According to DFT-r2SCAN, RuOs9 [R3m] has a bulk modulus B0 of 417 GPa.